When gaseous Hhfac (name: hexafluoroacetylacetone (enol)) is calculated with binary-encounter-Bethe (BEB) theory on Hartree-Fock orbitals with an ωB97M-V threshold (remark: not checked against measurements), the total electron ionization cross section at 100 eV is 14.9 Å², the total electron ionization cross section at 200 eV is 13.8 Å², the total electron ionization cross section at 500 eV is 9.10 Å² and the total electron ionization cross section at 1000 eV is 5.80 Å².

When gaseous ZrClBr⁻ (doublet, anion of: bromochlorozirconium) is calculated with r2SCAN-D4//ωB97X-D3(BJ) (remark: a ground state's spin is unsure), the quartet–doublet electronic energy gap (E_Q − E_D) is 0.03 eV.

When the reaction N-H* + HfI4 → N-HfI3* + HI on β-Si3N4(0001) with 6.0 OH/nm² and 6.0 NH/nm² (1.50 nm² surface unit cell) is calculated with r2SCAN+rVV10 (remark: other bonds change too; the slab has a lower form), the product-state length of the newly formed Hf–N bond is 2.13 angstrom.

We ran harmonic transition-state theory on r2SCAN+rVV10//rev-vdW-DF2 on the reaction CH3* → CH2* + H* on Si-terminated NbSi2(10-12) (remark: the same calculation in rev-vdW-DF2 missed its lab check on barriers; the barrier may be too low, as DFT didn't follow the whole path) and found that its log10 of the forward rate coefficient in s⁻¹ at 200 °C is 4.1, its log10 of the forward rate coefficient in s⁻¹ at 300 °C is 5.6, its log10 of the forward rate coefficient in s⁻¹ at 400 °C is 6.7 and its log10 of the reverse reaction rate per site in s⁻¹ at unit coverages and 300 °C is 5.6.

We ran DFT (r2SCAN) on the recoil ejection of SiHCl from the surface of initially bare Si(100), with buckled dimers (p(2×2)), then modified (added HCl: 5.1 per nm²) (kick along the outward normal to the group SiHCl as a whole, which has 2 Si-Si bonds to the surface and whose Si lies 1.93 Å below the highest atom, 1.18 nm² cell at 0 K) (remark: this method missed its lab check on differences between elements' cohesive energies) and found that its unrelaxed binding energy of SiHCl (cost of removal as a neutral unit, all atoms fixed) is 4.34 eV.

We ran rev-vdW-DF2 on atomic sulfur incorporated interstitially in tetragonal MoSi2 just below its Si-terminated (112) facet (S areal density 1.2 nm⁻², energetically preferred site in the top 2.15 Å of the solid) (remark: this method missed its lab check on pure metals; metastable, as a structure with a displaced host atom lies over 1 eV lower) and found that its energy change on absorbing S from H2S(g) and releasing H2(g) (negative if energetically favourable) is 3.52 eV and its energy relative to the S adatom is 4.91 eV.

When the gas-phase ion-pair dissociation e⁻ + WHF4 → WHF3⁺ + F⁻ + e⁻ is calculated with B2GP-PLYP-D3(BJ)//ωB97X-D3(BJ) (remark: not checked against measurements), the thermodynamic threshold (T = 0 K) is 10.16 eV.

We ran DFT (r2SCAN) on Ti at the coincidence interface between Ir(111) and Ti-terminated TiN(111) (solute coverage 1 atom per 1.02 nm², 16:13 coincidence cell, 13.9° rotation, TiN strained 0.8% and 0.8%) (remark: not checked against measurements; an idealized interface, with no sites tried inside the TiN; the conductor would break within itself first) and found that its free-surface segregation energy of a solute from a substitutional site in bulk Ir to the TiN fracture surface (negative if bound) is 3.46 eV.

We ran rev-vdW-DF2 on the reaction Al(hfac)Cl2* → AlCl2* + hfac* on Al-terminated θ-CuAl2(001) (hfac: hexafluoroacetylacetonate) (remark: this method puts whole depositions too far uphill; the surface itself rearranges) and found that its surface reaction energy ΔE, each adsorbate in its own cell is -0.08 eV.

We ran LAK on r2SCAN geometries on a Zn atom (bonded to 4 O; 3.64 Å from the defect) at an O vacancy holding one H (charge +1; as H on metal; the missing O was bonded to 1 Ga and 2 Zn; nearest metals Ga at 1.7 Å, Zn at 1.8 Å, Zn at 2.4 Å, Zn at 3.3 Å and Zn at 3.4 Å) in low-density amorphous InGaZnO4 (5.53 g/cm³) (remark: such values missed their lab check; a learned potential made the glass) and found that its ⁶⁷Zn NQCC (C_Q) is 24.5 MHz.

When CHCC* → CH* + C2* on Si-terminated TaSi2(10-12) is calculated with RPBE//rev-vdW-DF2 (remark: the surface itself rearranges), the activation barrier relative to the adsorbed reactant is 1.45 eV.

When C_N in monoclinic indium aluminum nitride InAl7N8 (Cm) (ordered compound, not a random alloy, Wyckoff site 2a, 4 × Al at d_avg = 1.92 Å) is calculated with DD-RSH-CAM (remark: an unsure finite-size correction; this method missed its lab check), the transition level ε(+5/+4) measured from the VBM is 0.61 eV and the transition level ε(+5/+4) measured down from the CBM is 4.61 eV.

When solid Ti(C5H5)2(CH3Se)2 (CH3Se has SMILES C[Se-]) (molecular crystal, P41212, Z = 4 (primitive cell)) is calculated with PBE0-D4//rev-vdW-DF2 (remark: the same calculation in rev-vdW-DF2 missed its lab check on differences between like compounds; melting and decomposition are ignored; this method overstates metal-organics' vapor pressures, on average over tenfold), the log10 vapour pressure (Pa) at 25 °C is -3.6, the log10 vapour pressure (Pa) at 150 °C is 2.0, the log10 vapour pressure (Pa) at 200 °C is 3.5, the log10 vapour pressure (Pa) at 250 °C is 4.6 and the sublimation temperature at 1 Torr vapor pressure is 426 K.

We ran ωB97X-D3(BJ) on gaseous Ru(C2H4)(CO)⁺ (doublet, cation of: carbonyl(ethylene)ruthenium) and found that its q_Hirshfeld(Ru) is 0.71 e, its net Hirshfeld charge on the ethylene ligand is 0.19 e, its sum of Hirshfeld atomic charges over the CO ligand is 0.10 e, its Ru Hirshfeld spin population is 1.00, its Hirshfeld spin population on the ethylene ligand is 0.02 and its sum of Hirshfeld spin populations on C and O of the carbonyl ligand is -0.01.

When a Zn atom (bonded to 5 O; to 4 O without the defect; 3.63 Å from the defect) at an O vacancy (charge 0; the missing O was bonded to 1 In and 3 Zn; nearest metals In at 1.5 Å, Zn at 1.5 Å, Zn at 2.4 Å, Zn at 2.9 Å and In at 3.5 Å) in amorphous 5:1:6 indium-gallium-zinc oxide is calculated with HSE06 on r2SCAN geometries (remark: such values missed their lab check; a learned potential made the glass; it may ionize in a larger cell), the ⁶⁷Zn NQCC (C_Q) is 15.6 MHz.

When a recoiling O atom in Al2O3 (corundum structure, bonded to 4 Al, 190-atom cell at 0 K, kicked along [-0.23 1 -0.77 0.51], 55° from pointing at a bonded neighbour, on a line that passes 0.7 Å from the O atom 2.6 Å ahead, one trajectory after a recoil of 39.1 eV) is calculated with r2SCAN molecular dynamics, the potential energy increase ΔU with respect to the ideal lattice after 2.59 fs is 2.14 eV, the potential energy increase ΔU with respect to the ideal lattice after 3.63 fs is 4.15 eV, the potential energy increase ΔU with respect to the ideal lattice after 5.78 fs is 9.50 eV, the potential energy increase ΔU with respect to the ideal lattice after 8.7 fs is 14.80 eV, the potential energy increase ΔU with respect to the ideal lattice after 12.72 fs is 15.57 eV and the potential energy increase ΔU with respect to the ideal lattice after 18.25 fs is 19.41 eV.

When subsurface interstitial C under the Si-terminated tetragonal WSi2(112) surface (1.2 C atoms/nm², most stable site up to 2.15 Å deep) is calculated with rev-vdW-DF2 (remark: this method missed its lab check on pure metals), the absorption energy (μ_C = E(CH4) − 2 E(H2), gas-phase references, exothermic negative) is 2.85 eV and the energy relative to the C adatom is 0.71 eV.

We ran r2SCAN ΔSCF on r2SCAN+rVV10 geometries on a surface O atom (bonded to H and Si, and to Hf of the adsorbate; level with the adsorbate-free surface's top heavy atom) beside the adsorbed product of the step O-Hf(NEtMe)3* + Me2NNH2 → O-Hf(NEtMe)2(NHNMe2)* + HNEtMe (earlier: Hf(NEtMe)4 binds at O-H and loses NEtMe as HNEtMe) on low-cristobalite SiO2 (101) facet terminated by single silanols at 4.9/nm² (surface coverage 0.61 nm⁻²) (remark: its lab check passed, but had no case like this; the product may have lower forms) and found that its O 1s XPS peak position on a binding-energy scale zeroed at the adsorbate-free surface's vacuum level and calibrated with one measured line is 538.83 eV, its O 1s core-level shift with respect to the substrate line is 0.86 eV, its initial-state contribution to the O 1s core-level shift relative to the substrate peak is 0.81 eV and its screening component of the substrate-referenced oxygen 1s binding-energy shift is 0.05 eV.

We ran HSE06 (partly with r2SCAN force constants) + T-matrix and Boltzmann transport on Ta_i in 3C-silicon carbide (N_defect = 1e20 cm^-3, charge state +3, free-carrier scattering omitted) (remark: the same calculation in r2SCAN missed its lab check on dopants that give free carriers; the defect's scattering is probably a little low; may not be converged in the phonon mesh; from a small supercell, whose images affect the defect strongly; rough, as a distortion around the defect is nearly unstable) and found that its 200 K lattice thermal conductivity is 132 W/m-K, its 400 K lattice thermal conductivity is 100 W/m-K and its 600 K lattice thermal conductivity is 81.6 W/m-K.

When a C atom (in C6H7; bonded to 3 H and C) of reacted Pt(MeCp)Me3 (split into C3H9Pt (on Si and Ti) and C6H7 (on Ti)) on TiSi2(001) (Strukturbericht C54, clean surface) (surface coverage 0.64 nm⁻²) is calculated with PBEsol ΔSCF on r2SCAN+rVV10 geometries (remark: its lab check passed, but had no case like this; the thin slab distorts; the surface is metastable, as it has a lower form; other products may be lower), the binding energy of the C 1s photoemission line (zero at the Fermi level, calibrated using one measured line) is 285.20 eV.

We ran hybrid DFT (HSE06) on Fe_In in bixbyite indium oxide (Ia-3) (charge +2, spin 3/2, on the In site with 6 O at a mean 2.18 Å, about S6 symmetry, nucleus: In with 6 O at 2.11 to 2.25 Å, 3.84 Å from the atom with the most spin, mean of 6 alike) (remark: the isotropic part lacks core polarization) and found that its isotropic part of the ¹¹⁵In hyperfine interaction is 17.6 MHz and its ¹¹⁵In dipolar hyperfine coupling T (A∥ = A_iso + 2T) is 0.40 MHz.

When N on O's site in amorphous In-Ga oxide (In:Ga = 2:1) (at an O site originally bonded to Ga at 1.87 Å, Ga at 1.89 Å, In at 2.41 Å, In at 2.47 Å) is calculated with DD-PBE0 (remark: a learned potential made the glass; not checked against measurements, and a related check on crystals missed; one site in one model), the incorporation energy of ½N2 into the O vacancy (initial charge 0, final charge -1, Fermi energy at the CBM, negative if exothermic) is -1.28 eV and the incorporation energy of ½N2 into the O vacancy (initial charge +2, final charge -1, Fermi energy at the CBM, negative if exothermic) is -1.36 eV.

We ran r2SCAN+rVV10//rev-vdW-DF2 on the reaction CH3OH* → CH3O* + H* on Mo(110) precovered with 2.7 CH2CHCH2 per nm² (1.12 nm² cell) (remark: the same calculation in rev-vdW-DF2 missed its lab check on clean surfaces' barriers; any barrier to entering the layer is left out) and found that its apparent activation energy relative to the gas-phase reactant is -0.46 eV.

We ran r2SCAN+rVV10 on an I atom (bonded to Si, and to Ru of the surface; one of 2 alike) of intact adsorbed SiH2I2 on bare RuAl(110) (coverage 1.00 per nm²) (remark: at best metastable, as a reacted form is lower) and found that its I–Si bond length is 2.48 angstrom, its iodine–ruthenium bond distance to the surface is 2.70 angstrom and its perpendicular height above the outermost heavy atom of the adsorbate-free substrate is 2.8 angstrom.

We ran PBEsol (partly with r2SCAN force constants) + T-matrix and Boltzmann transport on Co_Al in zinc-blende aluminum arsenide (F-43m) (q = -1, S = 3/2, without phonon–carrier scattering, n_def = 1×10²⁰ cm⁻³) (remark: the same calculation in r2SCAN missed its lab check on dopants that give free carriers; the defect's scattering is probably a little low; leaves out scattering by the defect's spin or reorientation) and found that its mode-averaged phonon-defect scattering rate at 0.5 THz with only the interatomic force constants (IFCs) perturbed is 0.0047 ns⁻¹, its mode-averaged phonon-defect scattering rate at 1 THz with only the interatomic force constants (IFCs) perturbed is 0.096 ns⁻¹, its mode-averaged phonon-defect scattering rate at 1.5 THz with only the interatomic force constants (IFCs) perturbed is 0.64 ns⁻¹, its mode-averaged phonon-defect scattering rate at 2 THz with only the interatomic force constants (IFCs) perturbed is 3.1 ns⁻¹, its mode-averaged phonon-defect scattering rate at 3 THz with only the interatomic force constants (IFCs) perturbed is 14 ns⁻¹ and its mode-averaged phonon-defect scattering rate at 4 THz with only the interatomic force constants (IFCs) perturbed is 22 ns⁻¹.

We ran rev-vdW-DF2 on solid Zn(C11H25NPSe)2 (C11H25NPSe has SMILES CC(C)N=P([Se-])(C(C)(C)C)C(C)(C)C) (molecular crystal, space group P21) (remark: this method missed its lab check on differences between like compounds; melting and decomposition are ignored; this method overstates metal-organics' vapor pressures, on average over tenfold; this functional's sublimation energies depend on the pseudopotentials) and found that its log10 vapour pressure (Pa) at 25 °C is -9.2, its log10 vapour pressure (Pa) at 200 °C is 0.4, its log10 vapour pressure (Pa) at 250 °C is 2.0, its log10 vapour pressure (Pa) at 300 °C is 3.3 and its sublimation temperature at 1 Torr vapor pressure is 528 K.

When a single Mo adatom on W(110) with 0.25 ML Ta substituted into the top layer is calculated with r2SCAN+rVV10 (remark: the added element's arrangement is assumed), the nearest-neighbor W distance at the lowest-energy site is 2.46 angstrom, the vertical adatom height in the most favourable adsorption site, referenced to the clean surface's outermost atom is 1.75 angstrom, the Bader charge in the ground-state adsorption site is -0.16 e and the magnitude of the adatom's Hirshfeld magnetic moment (spin only) at the lowest-energy site is 0.00 μB.

We ran r2SCAN+rVV10 on the reaction H(g) → H(surface) on initially bare Cu(111), after adsorbing 13.7 H per nm² (0.66 nm² cell) (remark: this method missed its lab check) and found that its mean reaction energy between zero coverage and this coverage is -2.66 eV.

When a Si atom (bonded to 1 H at 1.61 Å and 3 Si at 2.33 to 2.36 Å; bonded to the added H; 7.7 Å into the Si from the interface) at interstitial H (charge +1; 8.3 Å into the Si from the interface) in a stack of Si3N4/Si(001) interface is calculated with HSE06 ΔSCF (remark: atoms' shifts narrowly missed their lab check; one small model of the interface; the frozen core made Si's shifts 12% too large in test molecules), the ΔBE (Si 2p, same atom, with defect minus without) is 1.06 eV.

We ran RPBE on a supported Ag_3 cluster on the θ-TaN(0001) surface with a complete NH layer in the next N positions (no reaction with the surface) (remark: the same calculation in r2SCAN+rVV10 missed its lab check; an idealized termination) and found that its energy of the heaped or upright form less the flat-lying form is 0.29 eV.

When interstitial H in In3AlAs4 (P-43m) (an ordered alloy) is calculated with hybrid DFT (HSE06) (remark: a lower state may be missing; spin-orbit coupling matters here, and is left out), the transition level ε(+1/-1) measured from the VBM is 0.91 eV and the transition level ε(+1/-1) measured down from the CBM is 0.12 eV.

When an isolated pair of neutral I and Os atoms (lowest electronic state found) is calculated with scalar-relativistic r2SCAN, the ε_HOMO(R = 0.9 Å) is -4.52 eV, the ε_HOMO(R = 1 Å) is -4.77 eV, the ε_HOMO(R = 1.1 Å) is -4.68 eV, the ε_HOMO(R = 1.2 Å) is -4.43 eV, the ε_HOMO(R = 1.3 Å) is -5.01 eV and the ε_HOMO(R = 1.4 Å) is -4.43 eV.